Computed values

r2SCAN+SOC predicts that hole transport in monoclinic PbTi(PO₄)₂ in C2/c, monoclinic has a (S²σ/τ)_max at T = 300 K of 10 ×10¹⁰ W/(m K² s), a (S²σ/τ)_max at T = 600 K of 14 ×10¹⁰ W/(m K² s) and a (S²σ/τ)_max at T = 900 K of 15 ×10¹⁰ W/(m K² s).
r2SCAN meta-GGA predicts that BaGa2O4 in Cc has a highest lattice vibrational frequency of 742 cm⁻¹, a DOS-weighted average phonon frequency ωav of 335 cm⁻¹, a Debye temperature θD from the average phonon frequency of 642 K, a widest gap in the phonon density of states of 41 cm⁻¹, an E_ZPE of 62.3 meV/atom and a cv at 298 K of 0.399 J/g·K.
r2SCAN and r2SCAN+rVV10 gives monoclinic Ge₄SiS₆ in Cc, monoclinic (remark: signs depend on the cell's orientation) an electronic term of the EO tensor element r33 of 0.95 pm/V, an electronic term of the EO tensor element r42 of -0.47 pm/V, an electronic term of the EO tensor element r21 of -0.08 pm/V, an electronic term of the EO tensor element r51 of -0.57 pm/V, an electronic term of the EO tensor element r53 of -0.13 pm/V and an electronic term of the EO tensor element r31 of -0.09 pm/V.
r2SCAN meta-GGA predicts that low-BaSi₂O₅ (temp. 600 K) has a median speed of heat-carrying phonons along the highest-κ direction of 1.8 km/s and a median phonon scattering time for heat-carrying modes in the direction of best heat conduction of 0.57 ps.